Simulation summary

formula & symmetry & functional & result \\
\hline
K4CdBr6 & R-3c & r2SCAN+rVV10 & K root mean square displacement (1D RMSD) at 0 K 0.069 angstrom; Cd root mean square displacement (1D RMSD) at 0 K 0.045 angstrom; Br root mean square displacement (1D RMSD) at 0 K 0.054 angstrom \\
HoIrGe2 & Immm & DFT-r2SCAN & Ho root mean square displacement (1D RMSD) at 0 K 0.034 angstrom; Ir root mean square displacement (1D RMSD) at 0 K 0.029 angstrom; Ge root mean square displacement (1D RMSD) at 0 K 0.040 angstrom \\